Calculated properties

Task: estimate the PBEsol ΔSCF on r2SCAN+rVV10 geometries result for a Si atom (in Cl4Si2; bonded to Cl and Si, and to O of the surface) of the adsorbed product of the step O-Si(SiCl3)Cl2* + H → O-Si(SiCl3)Cl* + HCl (earlier: Si2Cl6 binds at O-H and loses Cl as HCl; SiCl3 = trichlorosilyl) on α-cristobalite SiO2(101) with 4.9 single silanols per nm² (coverage 0.61 per nm²) (remark: not checked against measurements; the product may have lower forms).
Answer: core-level Si 2p3/2 binding-energy shift (relative to Si bonded to 3 Cl and Si in gaseous Si2Cl6) -1.42 eV